{"compound": "Li3InPu3S8", "space_group": "R-3m", "method": "r2SCAN", "states at Fermi level with spin-orbit coupling [per eV per atom]": 0.63}
{"compound": "AgIn4", "space_group": "I4/m", "method": "r2SCAN", "interband ε2 (3 eV)": 4.8, "interband ε2 (5 eV)": 1.6}
{"compound": "Rh8GeSb2", "space_group": "Immm", "method": "r2SCAN", "electrons per atom (filled shells, Sb 5s)": 1.5, "band centre from the Fermi level (filled shells, Sb 5s) [eV]": -10.36, "electrons per atom (filled shells, Sb 5p)": 3.2, "band centre from the Fermi level (filled shells, Sb 5p) [eV]": -4.47}
{"compound": "CsSn2VBr8", "space_group": "P-1", "method": "r2SCAN+U+rVV10", "band centre from the valence band top (filled shells, V 3d) [eV]": -1.95, "electrons per atom (filled shells, Br 4p)": 5.4, "band centre from the valence band top (filled shells, Br 4p) [eV]": -2.24}
{"compound": "RuIrF6", "space_group": "P312", "method": "r2SCAN", "bulk over shear modulus": 2.88, "longitudinal sound speed [km/s]": 4.82, "transverse sound speed [km/s]": 2.35, "mean sound speed [km/s]": 2.64, "Debye temperature [K]": 345, "minimum lattice thermal conductivity [W/(m K)]": 1.0}
{"compound": "CaAg2ZnF8", "space_group": "P-1", "method": "HSE06", "calculated least direct gap [eV]": 2.90}
{"compound": "La5Ag4In", "space_group": "P4/mmm", "method": "r2SCAN", "permittivity at 633 nm (ε1)": -4.0, "permittivity at 633 nm (ε2)": 14}
{"compound": "Zr4Al11Si", "space_group": "Pmmm", "method": "r2SCAN", "plasma frequency [eV]": 4.24, "rms Fermi velocity [×10⁵ m/s]": 6.35, "resistivity times mean free path [×10⁻¹⁶ Ω m²]": 19.2, "lowest plasma frequency [eV]": 3.19, "highest plasma frequency [eV]": 4.73, "resistivity times mean free path along best axis [×10⁻¹⁶ Ω m²]": 15.8}
{"compound": "La6GeP2S3", "space_group": "C2/m", "method": "r2SCAN+rVV10", "interband ε2 (3 eV)": 6.7, "interband ε2 (5 eV)": 7.0}
{"compound": "Zr7Zn", "space_group": "P4/mmm", "method": "r2SCAN", "electrons per atom (filled shells, Zr 4d)": 3.2, "band centre from the Fermi level (filled shells, Zr 4d) [eV]": -1.40, "electrons per atom (filled shells, Zn 3d)": 9.9, "band centre from the Fermi level (filled shells, Zn 3d) [eV]": -6.84}
{"compound": "Gd2Mo2C3", "space_group": "C2/m", "method": "r2SCAN", "states at the Fermi level [per eV per atom]": 0.24}
{"compound": "K4ScNp3S8", "space_group": "R-3m", "method": "r2SCAN+rVV10", "net magnetic moment [μB per atom]": 0.8}
{"compound": "ZnFeSnF6", "space_group": "C2", "method": "r2SCAN+U", "electron mass (along c) [m_e]": 0.57, "electron mass (along a) [m_e]": 0.64, "electron mass (along b) [m_e]": 0.64}
{"compound": "LaRuC2", "space_group": "Cmcm", "method": "r2SCAN", "bulk modulus [GPa]": 159}
{"compound": "RbKSiSe3", "space_group": "C2/m", "method": "HSE06", "calculated least direct gap [eV]": 2.94, "calculated band gap with spin-orbit coupling [eV]": 2.84}
{"compound": "Ca2Ta2O7 (calcium pyrotantalate)", "space_group": "Cmcm", "method": "r2SCAN", "electrons per atom (filled shells, Ta 5d)": 2.4, "band centre from the valence band top (filled shells, Ta 5d) [eV]": -3.84, "electrons per atom (filled shells, O 2p)": 5.0, "band centre from the valence band top (filled shells, O 2p) [eV]": -2.32}